DFT results

Compound; Symmetry; System; Theory; Remark; Result
tetragonal Sc3Au2Cu intermetallic; P4/mmm; -; DFT-HSE06; -; electronic density of states near the Fermi level (within about 0.2 eV) 0.500 states/eV per atom
triclinic BaAg2SnS3Se; P1; Hg_Ag defect (site 2 of 2), 1 in 8; DFT-HSE06; -; "calculated widest DOS gap near the Fermi level EF 0.791 eV; calculated HOMO-LUMO gap 0.000 eV"
Sc4CNO2; I4/mmm; (100) surface, 11.2 Å film; DFT (LDA); doubtful: it includes the strain energy of another functional's geometry; surface energy γ 1.40 J m⁻²
orthorhombic AuAg2 intermetallic; Immm; (100) surface, 10.0 Å film; PBEsol+D3; doubtful: it includes the strain energy of another functional's geometry; surface energy γ 1.73 J m⁻²
tetragonal Cu3AsSe4; I-42m; Li_Cu defect (site 2 of 2), 1 in 12; DFT-PBEsol; -; electronic density of states near the Fermi level (within about 0.4 eV) 0.383 states/eV per atom
Pd6AuCu2Sn3; Pmmm; -; r²SCAN+D3(BJ)-ATM; -; electronic density of states near the Fermi level (within about 0.4 eV) 0.402 states/eV per atom
Mg5VRh6; Cmmm; -; DFT-r2SCAN; -; "lattice parameter along the a axis 4.327 Å; b-axis length 12.96 Å; c 6.182 Å; mass density 7.563 g cm⁻³; avg. NN distance rNN 2.604 Å; minimum atomic pair distance r_min 2.553 Å"
monoclinic Ba2Bi2O2Se3; C2/m; Sn_Bi defect, 1 in 6; DFT-PBEsol; doubtful; "net spin magnetisation per cell 0.123 μ_B; maximum spin magnetic moment on a single atom 0.012 μ_B"
monoclinic barium calcium molybdenum oxide Ba2CaMoO6; C2/m; S_O defect (4-fold site), 1 in 18; r²SCAN+D3(BJ)-ATM; -; substitution energy E_sub 3.07 eV
tetragonal CaPd2Au4 intermetallic; I4/mmm; Zn_Pd defect, 1 in 8; DFT-r2SCAN; -; substitution energy E_sub -0.57 eV
orthorhombic platinum boride Pt3B; P2221; N_B defect, 1 in 8; DFT-PBEsol; -; electronic density of states near the Fermi level (within about 0.4 eV) 0.476 states/eV per atom
LaIrAl; Pnma; (010) surface, 8.5 Å film; DFT-PBEsol; -; electronic density of states near the Fermi level (within about 0.2 eV) 0.706 states/eV per atom
CdSnS2; P63mc; (11-20) surface, 10.2 Å film; PET-MAD-S 1.6 (machine-learned potential); -; surface energy γ 0.17 J m⁻²
tetragonal indium gallium aluminum phosphide InGaAl2P4; I-4; neutral V_P defect, 32-atom cell; DFT-r2SCAN; -; "avg. 1NN radial relaxation around the defect (+ outward, − inward) -0.124 Å; largest displacement of a host atom 0.779 Å"
AcOH; F-43m; (110) surface, 10.3 Å film; DFT-r2SCAN; -; conduction band minimum below the vacuum level 0.64 eV
rhombohedral potassium scandium thallium iodide K2ScTlI6; R3; -; RS-DDH; -; "calculated widest DOS gap near the Fermi level EF 4.347 eV; calculated HOMO-LUMO gap 4.347 eV"